Calculated properties

H substituting for O in scheelite-type SrMoO4 (I41/a) (2.5% H) was studied in r2SCAN+D3(BJ)-ATM (remark: doubtful: differences from other cells or methods may come from unequal k-meshes, smearings or other settings), where its highest spin moment of any atom equals 0.451 μB.